Computed values

Q: What does PBE0-D3(BJ)/SMD//B3LYP-D4 give for H₃PO₄ attack on an YCl₂(H₂O)-OY(OH)₂(H₂O) cluster representing Y₂O₃ with Y–O bond rupture in aqueous medium (3 added explicit waters, c(etchant) = 1 mol/L, via initial addition of the new group to the metal) (remark: this method missed its lab check; includes the metal's uptake of water; the metal may hold too few waters; forms with a further bridge, which can be much lower, were left out)?
A: The complexation free energy at 25 °C (reactant complex minus separated reactants) is -125.1 kJ mol⁻¹, the ΔG of TS1 for Y-O bond formation at 25 °C with respect to the separate reactants is -115.2 kJ mol⁻¹, the Gibbs free energy at 25 °C of intermediate Int1 (after the metal binds a new ligand other than water, before bond cleavage) referenced to the infinitely separated reactants is -165.6 kJ mol⁻¹, the TS2 free energy referenced to the free reactants (H-transfer step, T = 25 °C) is -128.7 kJ mol⁻¹, the relative Gibbs energy ΔG of INT2 (bond uncleaved, incoming non-water group bound to the metal, 25 °C, separated reactants as zero) is -130.8 kJ mol⁻¹ and the ΔG(TS3, Y–O cleavage) vs. separated reactants at 25 °C is -123.8 kJ mol⁻¹.

Q: What does TASK on r2SCAN geometries give for bulk SiGe (F-43m) in which 1.56% of the silicon sites are occupied by gallium (impurity density 3.7×10²⁰ cm⁻³) (ordered-alloy model without spin-orbit coupling, periodic arrangement of neutral dopant atoms, undoped bulk r2SCAN cell dimensions) (remark: not checked against measurements)?
A: The EV − EF is 0.209 eV and the conduction band edge energy measured from the Fermi level is 1.271 eV.

Q: What does r2SCAN+rVV10//rev-vdW-DF2 give for the elementary step CHCHCHC* + * → CHCHC* + CH* on Ir(111) (remark: not checked against measurements)?
A: The ΔrE for separately adsorbed species is -0.30 eV.

Task: estimate the CCSD(T)//ωB97X-D3(BJ) result for the gas-phase dissociative ionization e⁻ + WO2Cl2 → WO2Cl⁺ + Cl + 2 e⁻ (remark: not checked against measurements; some of this molecule's thresholds have a large triples correction).
Answer: 0 K thermochemical limit for the reaction 13.99 eV

Q: What does r2SCAN+rVV10 give for a surface Zn atom (bonded to 3 O, and to O of the adsorbate; 1.4 Å below the adsorbate-free surface's top heavy atom) beside the adsorbed product of the step O-GaEt2* + H2O → O-GaEt(OH)* + C2H6 (earlier: GaEt3 binds at O-H and loses Et as C2H6) on hydroxylated wurtzite ZnO(0001), with 5.6 bridging OH per nm² (coverage 0.92 per nm²) (remark: the slab has an unscreened polarization field; the product may have lower forms)?
A: The min. Zn-O bond distance is 1.93 Å, the longest Zn–O bond length is 1.97 Å and the bond length between surface Zn and adsorbate O is 2.01 Å.

Task: estimate the r2SCAN result for off-center C_Ni in NiAl (Pm3̄m).
Answer: point-defect relaxation volume from a 216-site supercell calculation 2.7 Å^3, distance from the point-defect atom to the closest nickel atom 1.93 Å, off-center displacement of the C defect atom 1.16 Å and Bader charge of the C defect atom -2.52 e

Q: What does transition-state theory on optB88-vdW//r2SCAN+rVV10 (no better than guessing on published processes) give for the initial uptake of tetrakis(dimethylamido)hafnium after the inhibitor benzotriazole (100 Pa; a full layer wherever it stays) on bare Cu(111) versus amorphous SiO2 with 4.1 OH per nm² (precursor at 10 Pa) (remark: r2SCAN+rVV10 missed its lab check on sticking probabilities; first steps on ideal surfaces, not a film's selectivity; one patch of a glass that a learned potential made; the slab has a lower form; this approach missed its lab check on selectivity; uptake on Cu(111) is rough; uptake on SiO2 may be too low)?
A: The log10 of the ratio of the uptake rate on Cu(111) to that on SiO₂ at 250 °C is -31.6 and the log10 of the ratio of the uptake rate on Cu(111) to that on SiO₂ at 350 °C is -26.6.

Q: What does r2SCAN-D4/SMD//B3LYP-D4 give for the aqueous-phase reaction of H₂F₃⁻ with Ge(GeH₃)(OH)₂-GeH₃ (Ge cluster model) that breaks the Ge-Ge bond (associative pathway, 3 additional explicit waters, etchant concentration 1 mol/L) (remark: this method missed its lab check; ωB97M-V's barriers for Ge and SiGe are far above those from measured etch rates)?
A: The Gibbs free energy barrier at 25 °C (largest rise from the reactants or any preceding minimum) is 108.3 kJ mol⁻¹ and the log10 of the pseudo-first-order Eyring rate constant per bond in s⁻¹ at 25 °C and 1 mol/L etchant is -6.2.

Q: What does r2SCAN give for C at an interstitial site of the (112)[11̄0] STGB in θ-CuAl₂ (solute coverage 1.21 atoms/nm²) (remark: may include another fault beside the boundary; a lower structure may exist)?
A: The shortest C-Al contact is 1.95 Å and the dilation normal to the GB plane relative to the clean GB is 0.07 Å.

Q: What does ωB97M-V/SMD//B3LYP-D4 give for the wet-chemical oxidation of the Ge-Ge bond in a Ge(GeH₃)₂F-GeH₃ cluster representing germanium by aqueous HO₂⁻ (explicit solvation by 3 extra waters, 1 molar etchant, oxidation in more than one elementary step) (remark: this method missed its lab check; no saddle was found, so a constrained structure stands in for it; in ωB97M-V/SMD it lies below a neighboring minimum, so is no barrier from that side)?
A: The ΔG of TS1 for Ge-O bond formation at 25 °C with respect to the separate reactants is 15.5 kJ mol⁻¹.

Q: What does PBEsol give for HfO₂ (polar orthorhombic, No. 29) doped with La and Nb on 12.5% and 12.5% of the cation sites respectively (stress-free, single Hf₂₄La₄Nb₄O₆₄ special quasirandom structure, collective polarization reversal through the nonpolar tetragonal intermediate) (remark: the same calculation in r2SCAN+rVV10 missed its lab check; real films switch at far lower fields)?
A: The intrinsic coercive field for forward switching, from the steepest slope of the energy path is 9.0 MV/cm and the ideal coercive field from the steepest point of the switching energy profile, backward is 9.1 MV/cm.

Task: estimate the ωB97X-D3(BJ) result for gaseous MoH(O)(SiH3O)Br2.
Answer: dipole moment 2.29 D

Task: estimate the HSE06 on r2SCAN geometries result for a Ga atom (bonded to 4 O at 1.83 to 1.91 Å) in amorphous InGaZnO_x (In/Ga/Zn molar ratio 2/1/2) (defect-free quenched configuration #1) (remark: such values missed their lab check; a learned potential made the glass; the sign means little, as η is near 1).
Answer: C_Q (e²qQ/h) of ⁷¹Ga -15.3 MHz

Q: What does r2SCAN+rVV10 on rescaled r2SCAN geometries give for fluorine trapped by the aluminum vacancy in Ru₂Al₃ (I4/mmm) (lowest-energy Al site, F coordinated by 4 Al and 1 Ru, vacancy formation energy included, F from HF with H₂ released, Al referenced to the pure element) (remark: not checked against measurements)?
A: The energy of solution ΔE_sol (ZPE not included) is 4.03 eV and the zero-point-corrected dissolution energy (zero-point term from r²SCAN) is 3.95 eV.

Task: estimate the RPBE result for a S substitutional on Co in CoSi₂ (Fm3̄m) (remark: not checked against measurements).
Answer: formation energy above that of the most favorable S site, at the Co-rich extreme where the formation energy of a native defect falls to zero 0.67 eV, formation energy above that of the most favorable S site, at the Si-rich extreme where the formation energy of a native defect falls to zero 0.00 eV and defect formation energy relative to the lowest-energy S site, with chemical potentials halfway between their extremes 0.00 eV

Q: What does B3LYP-D4/C-PCM give for the second transition state in the aqueous oxidation of the Ge-Si bond of Ge(SiH3)F2-SiH3 (a cluster model of SiGe) by H2O2 (3 further explicit waters, etchant at 1 mol/L, multistep oxidation; at this point: Ge-O forms, O-O breaks and H transfer)?
A: The Ge-Si bond distance (bond to the leaving group) is 4.388 Å, the magnitude of the imaginary vibrational frequency is 429 cm⁻¹, the length of the forming Ge–O bond is 2.609 Å and the ∠(incoming group···central atom–leaving group) is 74 deg.

Q: What does optB88-vdW//rev-vdW-DF2 give for cyclo[CH(SiCl₃)CHCHCHCH] adsorbate on the Si-terminated (101̄2) surface of NbSi₂ (remark: the same calculation in rev-vdW-DF2 missed its lab check on binding energies)?
A: The Gibbs free energy change on adsorption (harmonic) at 200 °C and 10 Pa is 0.13 eV, the Gibbs free energy change on adsorption (harmonic) at 300 °C and 10 Pa is 0.44 eV and the Gibbs free energy change on adsorption (harmonic) at 400 °C and 10 Pa is 0.74 eV.

Task: estimate the harmonic transition-state theory on optB88-vdW//rev-vdW-DF2 result for CH₃CCHC(CH₃)O* → CH₃CCHCCH₃* + O* on Al/Rh-terminated RhAl(110) (remark: the same calculation in rev-vdW-DF2 missed its lab check on barriers).
Answer: log₁₀ of the forward rate constant kf (s⁻¹) at 200 °C 8.5, log₁₀ of the forward rate constant kf (s⁻¹) at 300 °C 9.2, log₁₀ of the forward rate constant kf (s⁻¹) at 400 °C 9.7 and log10 kb (s⁻¹ per site, unit coverages) at 300 °C 4.4

Q: What does scalar-relativistic CCSD(T) give for the isolated neutral H–Rh diatomic system (lowest-lying state found, measured from the free-atom dissociation limit) (remark: not checked against measurements)?
A: The energy relative to the separated atoms at R = 1.2 Å is -1.355 eV and the energy relative to the separated atoms at R = 1.3 Å is -2.327 eV.

Task: estimate the B3LYP-D4/C-PCM result for the second transition state in the aqueous cleavage of the Si-Si bond of Si(SiH3)(SnH3)(OH)-SiH3 (a cluster model of SiGeSn) by HF2⁻ (3 further explicit waters, etchant at 1 mol/L, associative path; at this point: Si-Si breaks and 2 H transfers).
Answer: Si–Si distance to the leaving group 3.067 Å and magnitude of the imaginary vibrational frequency 116 cm⁻¹

Task: estimate the r2SCAN result for ZrO₂ (polar orthorhombic, No. 29) doped with Y and Ta on 6.25% and 6.25% of the cation sites respectively ((001) film with εxx = εyy = 0% in the film plane, one quasirandom Zr₂₈Y₂Ta₂O₆₄ supercell, monodomain, index 1 for the long axis, index 3 for the polarization direction relative to fluorite) (remark: not checked against measurements).
Answer: stiffness tensor element c44 84 GPa, stiffness tensor element c55 80 GPa and stiffness tensor element c66 118 GPa

Q: What does optB88-vdW//rev-vdW-DF2 give for the surface reaction cyclo[C(CH₂CH₃)(SiCl)CHCHCHCH](ads) → cyclo[C(CH₂CH₃)(Si)CHCHCHCH](ads) + Cl(ads) on IrSi(011) (Si termination, b < a < c setting) (remark: not checked against measurements)?
A: The ΔrE for separately adsorbed species is -0.01 eV.

Q: What does RPBE give for Ge (Fd3̄m) (stretched along [100] with all other stress components relaxed to a constant 2 GPa hydrostatic tension, stress and strain in excess of their hydrostatic values) (remark: not checked against measurements)?
A: The tensile σ_ideal (first true-stress peak) is 11.8 GPa and the nominal tensile strain at the stress maximum is 27.5 %.

Task: estimate the HSE06 on r2SCAN geometries result for an O atom (bonded to 3 In at 2.05 to 2.15 Å) in InGaZnO₄ in a low-density amorphous state at 4.75 g/cm³ (defect-free quenched configuration #6) (remark: such values missed their lab check; a learned potential made the glass).
Answer: ¹⁷O C_Q 5.66 MHz